At the ωB97M-V//ωB97X-D3(BJ) level, the gas-phase dissociative ionization e⁻ + CuCl(N2) → CuCl + N2⁺ + 2 e⁻ (remark: not checked against measurements) shows a thermochemical onset at 0 K of 16.90 eV.
At the B2GP-PLYP-D3(BJ)//ωB97X-D3(BJ) level, the gas-phase dissociation CF3CF=CHF → CHF=CF + CF3 (parent molecule: (Z)-1,2,3,3,3-pentafluoropropene) (remark: not checked against measurements) shows a BDE(0 K) of 4.62 eV.
According to r²SCAN+rVV10 with PBEsol's Born charges and ε∞, RP-structured Ca3Zr2O7 ((001) film at -2% biaxial strain, space group Cmc21, the ideal Ruddlesden-Popper cell's axes a ≤ b, single domain at 0 K and fixed strain) (remark: not checked against measurements) has an out-of-plane differential permittivity averaged over fields from −1 to +1 MV/cm of 26.7, a field-induced polarization perpendicular to the film at 1 MV/cm of 2.27 μC cm⁻² and an out-of-plane W_st at 1 MV/cm of 1.13 J/cm³.
According to DFT (r2SCAN), a Zn atom (bonded to 4 O; 3.95 Å from the defect) at an O vacancy holding one H (charge +1; as H on metal; the missing O was bonded to 3 In and 1 Ga; nearest metals Ga at 1.9 Å, In at 2.3 Å, In at 2.4 Å, In at 2.5 Å and In at 3.0 Å) in a-InGaZnO4 at a low density of 5.53 g/cm³ (remark: not checked against measurements; a learned potential made the glass; without the cell's charged background, about 0.2 eV higher per unit of positive charge; with the core hole its sign may differ) has a Zn 1s binding energy shift in the initial-state approximation, relative to the Zn mean in the pristine film of -0.07 eV and a Zn 1s binding energy shift in the initial-state approximation, relative to the same atom without the defect of 0.09 eV.
At the LAK on r²SCAN geometries level, an O atom (bonded to 4 In; 3.13 Å from the defect) at an O vacancy holding one H (charge -1; as H on metal; the missing O was bonded to 4 In; nearest metals In at 2.2 Å, In at 2.2 Å, In at 2.2 Å, In at 2.3 Å and In at 3.6 Å) in amorphous In-Ga-Zn oxide (In:Ga:Zn = 10:1:1) (remark: such values missed their lab check; a learned potential made the glass; it may ionize in a larger cell; metals trap two of the electrons, and in HSE06 such forms are almost never as stable as charge +1; the sign means little, as η is near 1) shows a ¹⁷O quadrupole coupling constant (C_Q) of 1.50 MHz.
At the harmonic transition-state theory on rev-vdW-DF2 level, the bond scission of adsorbed MoO2(C2H5)I that gives MoO2(C2H4)I* and H* on molybdenum (110) (remark: this method missed its lab check on barriers) shows a log10 of the forward rate constant in s⁻¹ at 200 °C of 7.9, a log10 of the forward rate constant in s⁻¹ at 300 °C of 8.7, a log10 of the forward rate constant in s⁻¹ at 400 °C of 9.2 and a log10 k_b (s⁻¹ per site, unit coverages) at 300 °C of 2.8.
At the transition-state theory on optB88-vdW//r²SCAN+rVV10 level, the reaction AlEt3 → C6H14Al* + H* (by C-H scission; AlEt3 = triethylaluminium) at a full inhibitor layer of (dimethylamino)trimethylsilane (bound by SiMe3(NMe2) → SiC5H14N* + ½ H2; 2.0 per nm²) on bare W(110) (1.48 nm² cell, gas at 10 Pa) (remark: not checked against measurements; from a constrained structure, not a true saddle; the top may be a constrained point on the way into the layer; with estimated vibrations) shows an Arrhenius activation energy of the surface reaction starting from the adsorbed state at 250 °C of 0.74 eV, a lg(k/s⁻¹) for the reaction starting from the adsorbed state, 250 °C of 4.9, a log10 of the rate constant of the reverse reaction in s⁻¹ at 250 °C of 4.5 and a log10 of the reaction probability per impingement at T = 250 °C of -6.3.
At the ωB97M-V//ωB97X-D3(BJ) level, gaseous TeMe(SH) (name: methyl(sulfanyl)tellurium) (remark: not checked against measurements) shows a vertical IP of 8.32 eV, a first adiabatic ionization energy of 7.96 eV, an adiabatic electron affinity (AEA) of 0.81 eV and a vertical detachment energy of the anion of 1.77 eV.
According to ωB97X-D3(BJ), gaseous Sn(nBu)Cl2⁺ (singlet, cation of: butyldichlorotin) has a Hirshfeld partial charge on tin of 0.73 e, a Hirshfeld charge on the butyl ligand of 0.40 e and a Hirshfeld charge on each Cl atom of -0.06 e.
According to BEEF-vdW on rev-vdW-DF2 geometries, an ordered monolayer of the thiol C18H38S (R-SH → RS* + H*, R = octadecyl, H* on a surface anion) on bare rutile SnO2(110) (remark: not checked against measurements; sensitive to the slab's thickness; a small difference, which magnifies errors) has a differential reaction energy per molecule from 2.33 to 3.11 molecules/nm² (negative = favorable) of -1.7 eV.
At the ωB97M-V//PBE0-D3(BJ) level, the gas-phase reaction SnH3(OiPr) → SnH2 + iPrOH (remark: not checked against measurements) shows a single-step barrier height in enthalpy at 298 K of 198.1 kJ mol⁻¹, a Δ‡G (one step, 298 K, 1 bar) of 199 kJ mol⁻¹, a Δ‡G (one step, 500 K, 1 bar) of 199 kJ mol⁻¹ and a Δ‡G (one step, 700 K, 1 bar) of 199 kJ mol⁻¹.
According to CCSD(T)//ωB97X-D3(BJ), e + Pt(OAc) → Pt+ + OAc- + e (ion-pair production, gas phase) (remark: not checked against measurements; includes a large, rough spin-orbit shift) has a thermochemical onset at 0 K of 8.67 eV.